Crystal  Case  Theory  Calculated direct band gap [eV]
rock-salt sodium hydride  (110) surface plane, film 3.4 angstroms in thickness  PBE  3.268